optB88-vdW gives MgTiZn2 (space group P4/mmm) a density of states N(E) averaged over approximately E$_{F}$ ± 0.4 eV of 0.588 states/eV per atom.

AM05 predicts that the point defect $\mathrm{Li_{Ni}}$ in NiAl$_{2}$O$_{4}$ (space group I4$_{1}$/amd, tetragonal) (1 in 4) has a density of states N(E) averaged over approximately E$_{F}$ ± 0.4 eV of 0.301 states/eV per atom, a spin polarisation of the electronic states near the Fermi level of -99.44 %, a net μ$_{spin}$ per cell of 6.999 μ_B and a highest spin magnetic moment among all atomic sites of 1.742 μ_B.

DFT-r2SCAN gives the point defect $\mathrm{Ta_{Nb}}$ in HfNbTe$_{4}$ (space group P-3m1, trigonal) (1 in 4) a density of states N(E) averaged over approximately E$_{F}$ ± 0.4 eV of 0.431 states/eV per atom.

DFT-r2SCAN gives Zr substituting for Sc (6-fold site) in Sc3Cu4Ge4 (space group C2/m) (1 in 9) a density of states N(E) averaged over approximately E$_{F}$ ± 0.4 eV of 0.233 states/eV per atom.